Q: What does r2SCAN give for As2CuLa [P4/nmm]?
A: The E_f is -0.99 eV per atom.